First-principles data

Task: estimate the PET-MAD-S 1.6 (machine-learned potential) result for In2Ga3P4Sb (R3m) (-3% uniaxial strain along [11-20]).
Answer: energy relative to the unstrained cell 6.565 meV/atom and uniaxial stress, positive in tension -2.898 GPa

Task: estimate the MACE-MPA-0 (machine-learned potential) result for orthorhombic Ca$_2$RuCoSn$_4$ (Amm2, No. 38) (+1.5% biaxial strain in the (001) plane, other dimensions held).
Answer: energy relative to the unstrained cell 5.196 meV/atom and mean in-plane stress, positive in tension 2.438 GPa

Q: What does PET-OMAD-S (machine-learned potential) give for orthorhombic Sc$_2$TaCo (Imm2, No. 44) (+2% biaxial strain in the (010) plane, other dimensions held)?
A: The energy relative to the unstrained cell is 10.29 meV/atom and the mean in-plane stress, positive in tension is 4.497 GPa.

Q: What does r2SCAN give for In3GaAs2Sb2 (Pmm2) (-1% uniaxial strain along [010])?
A: The energy relative to the unstrained cell is 0.735 meV/atom and the uniaxial stress, positive in tension is -0.731 GPa.

Q: What does MACE-MPA-0 (machine-learned potential) give for Ga4SbAs3 (Cm) (+1.5% uniaxial strain along [001])?
A: The energy relative to the unstrained cell is 1.369 meV/atom and the uniaxial stress, positive in tension is 1.159 GPa.

Q: What does CHGNet 0.3.0 (machine-learned potential) give for infinite-layer SrCuO$_2$ (P4/mmm, No. 123) (-0.75% uniaxial strain along [001])?
A: The energy relative to the unstrained cell is 0.288 meV/atom and the uniaxial stress, positive in tension is -0.877 GPa.

Q: What does Stillinger-Weber (force field) give for rhombohedral CdS (R3m, No. 160) (+3% uniaxial strain along [1-100], other dimensions held)?
A: The energy relative to the unstrained cell is 7.920 meV/atom and the uniaxial stress, positive in tension is 3.359 GPa.

Task: estimate the PET-OMAD-S (machine-learned potential) result for orthorhombic Cs$_3$NbO$_4$ (Imm2, No. 44) (-0.75% biaxial strain in the (001) plane).
Answer: energy relative to the unstrained cell 0.391 meV/atom and mean in-plane stress, positive in tension -0.335 GPa

Q: What does PET-OMAD-S (machine-learned potential) give for Sn7S2Se2Te3 (C2/m) (-1.5% uniaxial strain along [100])?
A: The energy relative to the unstrained cell is 1.436 meV/atom and the uniaxial stress, positive in tension is -1.084 GPa.

Q: What does SevenNet-l3i5 (machine-learned potential) give for monoclinic MoRu$_6$ (C2/m, No. 12) (-2.4% biaxial strain in the (001) plane)?
A: The energy relative to the unstrained cell is 19.71 meV/atom and the mean in-plane stress, positive in tension is -9.595 GPa.

Task: estimate the PET-OMat-S (machine-learned potential) result for orthorhombic Ba$_2$CuO$_3$ (Immm, No. 71) (+1.2% biaxial strain in the (001) plane).
Answer: energy relative to the unstrained cell 2.008 meV/atom and mean in-plane stress, positive in tension 1.480 GPa

Task: estimate the SevenNet-l3i5 (machine-learned potential) result for orthorhombic ZrNb$_3$Si$_2$ (Fmm2, No. 42) (+1% biaxial strain in the (010) plane).
Answer: energy relative to the unstrained cell 2.557 meV/atom and mean in-plane stress, positive in tension 2.342 GPa